DFT results

HSE12 predicts that a neutral V-on-Pt antisite in VSn2Pt2Se10 (P-3m1) (45-atom cell) has a net magnetic moment of the simulation cell (spin only) of 6.474 μ_B and a largest single-site spin moment (m<sub>max</sub>) of 1.983 μ_B.
HSEsol predicts that a neutral strontium vacancy in LiSr<sub>2</sub>RuO<sub>6</sub> (Fm-3m) (40-atom cell) has a N(E) within ~0.4 eV of E<sub>F</sub> of 0.299 states/eV per atom.
DFT (PBEsol) predicts that the (11-20) surface plane of TiAuAl (P-6m2) (10.9 Å film) has a N(E) within ~0.2 eV of E<sub>F</sub> of 1.065 states/eV per atom.
r²SCAN+SOC predicts that the (100) surface of LaRu2GeSi (I4mm) (6.3 Å film) has a work function φ of 4.07 eV.
SCAN+rVV10 gives ZrMoGe (Pnma) a N(E) within ~0.4 eV of E<sub>F</sub> of 0.437 states/eV per atom.
r2SCAN meta-GGA predicts that the (010) surface plane of Ta<sub>2</sub>NbW<sub>3</sub> (Cmmm) (13.6 Å film) has a N(E) within ~0.2 eV of E<sub>F</sub> of 0.798 states/eV per atom.
r2SCAN meta-GGA gives KGaCr<sub>2</sub>O<sub>8</sub> (C2/m) a unit-cell parameter a of 8.527 Å, a b-axis lattice constant of 5.442 Å and a c of 7.674 Å.
r2SCAN meta-GGA predicts that a neutral Cs vacancy in Cs2PtCl4 (P4/mmm) (28-atom cell) has a mean outward NN displacement Δr around the defect of 0.071 Å and a displacement d<sub>max</sub> of the most displaced host atom of 0.156 Å.
DFT (PBEsol) predicts that a neutral Fe-on-Ga antisite in Fe2NiGa (P4/mmm) (32-atom cell) has a N(E) within ~0.4 eV of E<sub>F</sub> of 0.875 states/eV per atom, a spin polarization near the Fermi level of -35.35 %, a net magnetic moment of the simulation cell (spin only) of 41.67 μ_B and a largest single-site spin moment (m<sub>max</sub>) of 2.530 μ_B.
HSE06 hybrid DFT predicts that TiVMo<sub>2</sub>N<sub>4</sub> (P-6m2) has a N(E) within ~0.2 eV of E<sub>F</sub> of 0.303 states/eV per atom.
r2SCAN meta-GGA predicts that indium incorporated on the aluminum sublattice (next to 1 N) in Al<sub>8</sub>C<sub>3</sub>N<sub>4</sub> (R-3m) (1 in 24) has a N(E) within ~0.4 eV of E<sub>F</sub> of 0.089 states/eV per atom.
HSE06 hybrid DFT predicts that the (010) surface plane of TiAlNb<sub>2</sub>C<sub>4</sub> (C2/m) (6.2 Å film) (remark: doubtful: it includes the strain energy of another functional's geometry) has a specific surface energy of 3.31 J/m^2.
PBEsol+DMFT predicts that Al substituting for Ge (next to 6 Fe and 3 Ta) in TaFeGe (P-62m) (16.7% Al) (remark: doubtful: the result may owe much to the strain of another method's geometry) has a maximum long-time d-shell magnetic moment in the paramagnetic phase of 1.316 μ_B and a largest instantaneous d-shell magnetic moment of 2.037 μ_B.
DFT-LDA gives a neutral barium vacancy in NaBaIrH<sub>6</sub> (F-43m) (72-atom cell) a net magnetic moment of the simulation cell (spin only) of 2 μ_B and a largest single-site spin moment (m<sub>max</sub>) of 0.193 μ_B.
WC predicts that the (100) surface of CdZn2O3 (I-4m2) (8.3 Å film) has an ionization energy of 5.31 eV.
DFT (PBEsol) gives AuZn4Ga (P4/mmm) (remark: without LO-TO splitting) a highest phonon wavenumber at q = 0 (without LO–TO splitting) of 204 cm-1.
SG4 predicts that zirconium incorporated on the yttrium sublattice in CaYRh<sub>4</sub>Ge<sub>4</sub> (P4/mmm) (1 in 4) (remark: doubtful: it includes the strain energy of another functional's geometry) has a ΔE<sub>sub</sub> of 1.06 eV.
HISS predicts that the (110) surface plane of Ga<sub>2</sub>GeTe (I-42d) (16.8 Å film) has a computed energy band gap of 1.32 eV.
optB88-vdW predicts that gallium incorporated on the magnesium sublattice (site 1 of 4) in Mg<sub>9</sub>In<sub>2</sub>Al (P4/mmm) (1 in 36) (remark: doubtful: it includes the strain energy of another functional's geometry) has a ΔE<sub>sub</sub> of -0.10 eV.
HISS+SOC predicts that the (11-20) surface plane of Pb<sub>3</sub>CdS<sub>2</sub>Se<sub>2</sub> (R-3m) (4.2 Å film) (remark: doubtful: it includes the strain energy of another functional's geometry) has a specific surface energy of 0.12 J/m^2.
PET-OMat-S (machine-learned potential) predicts that a neutral indium-on-phosphorus antisite defect (next to 3 B) in InB<sub>4</sub>P<sub>5</sub> (Cm) (30-atom cell, from the pure elements) has a defect formation enthalpy ΔH<sub>f</sub> of 3.52 eV.
HISS gives HfTi2Al4 (I4/mmm) a computed energy band gap of 0.00 eV.
r2SCAN meta-GGA predicts that the (010) surface plane of CsClF<sub>2</sub> (C2/m) (12.1 Å film) has a specific surface energy of 0.16 J/m^2.
r2SCAN meta-GGA predicts that the (100) surface plane of NpPd<sub>2</sub>Ge<sub>2</sub> (I4/mmm) (8.2 Å film) has a work function φ of 4.09 eV.